Task: estimate the optB86b-vdW on r²SCAN geometries result for Y migration by the vacancy mechanism in RhAl (space group Pm-3m) (on Al's site, paired with a vacancy of Al) (remark: not checked against measurements).
Answer: solute-vacancy binding energy (positive if they attract) 0.07 eV

Q: What does r2SCAN give for vacancy-mediated Be diffusion in TiC (space group Fm-3m) (C-site substitutional–vacancy pair, vacancy also on the C site) (remark: not checked against measurements)?
A: The solute-vacancy binding energy (positive if they attract) is 0.35 eV.

Q: What does RPBE on r²SCAN geometries give for vacancy-mediated Bi diffusion in TaC (space group Fm-3m) (C-site substitutional–vacancy pair, vacancy also on the C site) (remark: not checked against measurements; may not be converged with the cell's size)?
A: The solute-vacancy binding energy (positive if they attract) is 0.47 eV.